Calculated properties

Q: What does HSE06 give for a Ga atom (bonded to 5 O at 1.90 to 2.04 Å; 2.2 Å from the defect's centre; 2.3 Å into the β-Ga2O3 from the interface) at an O vacancy (charge +2; 0.8 Å into the β-Ga2O3 from the interface) in a stack of amorphous Al2O3 on β-Ga2O3(-201) (remark: one small model of the interface; the glass has partly ordered; includes a wider rearrangement of the stack)?
A: The ground-state IAO charge of Ga is 1.14 e.